- CuMnO<sub>3</sub> (space group Im-3, #204): r²SCAN formation energy per atom -1.16 eV per atom
- Pt<sub>5</sub>SnSi (space group P4/mmm, #123): r²SCAN formation energy per atom -0.57 eV per atom
- CaAlGeH (space group P4/nmm, #129): r2SCAN+rVV10 magnetic moment 0.00 μB/atom
- LiSmO<sub>2</sub> (space group Pnma, #62): GGA-PBEsol formation energy per atom -2.88 eV per atom